Simulation summary

B₂PSb (space group C2/m, monoclinic) by PET-OMat-S (machine-learned potential) → heat of formation 0.9 eV per atom
BaRuIn₃ (space group Pm3̄m, cubic) by PBEsol (remark: without LO-TO splitting) → highest phonon wavenumber at q = 0 (without LO–TO splitting) 261 cm⁻¹
TaMo₃Au₂ (space group Amm2, orthorhombic) by HSE06 → volume per atom 16 Å³/atom
Y₃Al (space group Pm3̄m, cubic) by PBEsol → heat of formation -0.2 eV per atom
NbRe4 (space group I4/mmm) by PBEsol → volume per atom 15 Å³/atom
N2SeS2O2 (space group C2/c), at 2 GPa by HSE06+D3(BJ) → theoretical lowest direct band-gap energy E_dir 2.276 eV
Sn₂TiS₃Se₃ (space group R3, rhombohedral) by PBEsol → theoretical energy band gap 0.0 eV
Au5In (space group P-62m) by MS-B86bl → volume per atom 18 Å³/atom
scheelite SrWO₄, under uniaxial strain of +0.8% in the [110] direction by r2SCAN → ε_s 9 [measured: unstrained SrWO4 (I41/a): static permittivity = 7.9 (ceramic, microwave frequency)]
RbCl₂ (space group C2/m, monoclinic) by HISS (remark: without LO-TO splitting) → highest phonon wavenumber at q = 0 (without LO–TO splitting) 508 cm⁻¹
Y₂Pt₂Ag (space group Immm, orthorhombic) by r2SCAN+rVV10 → volume per atom 21 Å³/atom
BSiSbN₄ (space group R3, rhombohedral) by HSE06 → electron effective mass 0.64 m_0
CsCuCdSe₂ (space group Cmme, orthorhombic) by r2SCAN → heat of formation -0.8 eV per atom
HgAl₂Te₄ (space group P4̄2m, tetragonal) by PET-MAD-S 1.6 (machine-learned potential) → lattice thermal conductivity at 300 K, averaged over x, y and z 2.486 W m-1 K-1, phonon thermal conductivity perpendicular to the c-axis at 300 K 2.840 W m-1 K-1, lattice thermal conductivity κ_L along c at 300 K 1.777 W m-1 K-1, isotopically pure lattice thermal conductivity κ_pure at 300 K, averaged over x, y and z 2.519 W m-1 K-1
TaTiW₆ (space group Cmmm, orthorhombic) by r2SCAN → heat of formation -0.1 eV per atom
Nb₂B (space group R3̄m, rhombohedral) by r2SCAN → lowest Γ-point phonon frequency excluding acoustic modes (imaginary reported as negative) -120.3 cm⁻¹
SrSn3Te3Se (space group Amm2) by LAK → m_h* (harmonic average over directions) 0.053 m_0
Mg₂Cd₄TeSSe₄ (space group C2/m, monoclinic), biaxially strained by -0.75% in the (001) plane by r2SCAN (remark: without LO-TO splitting) → highest phonon wavenumber at q = 0 (without LO–TO splitting) 233 cm⁻¹
Ge₈Si₇C (space group R3m, rhombohedral) by HSE06 → theoretical energy band gap 0.0 eV
TaVMn (space group Imma) by PET-OMat-S (machine-learned potential) → volume per atom 14 Å³/atom
InAl2GaAsSb3 (space group Pm) by PBEsol → lowest Γ-point phonon frequency excluding acoustic modes (imaginary reported as negative) 31.00 cm⁻¹
Sr₂Al₃Ge (space group Pmm2, orthorhombic) by r2SCAN → heat of formation -0.4 eV per atom
SrMgS₂O₈ (space group P3̄m1, trigonal), at the lattice parameters of CaMgS₂O₈ by DD-r2SCANH → theoretical lowest direct band-gap energy E_dir 10.59 eV
Na2Ga2OSe3 (space group C2) by r2SCAN → lowest Γ-point phonon frequency excluding acoustic modes (imaginary reported as negative) 64.43 cm⁻¹, mean high-frequency relative permittivity 4.713, mean long-wavelength refractive index 2.171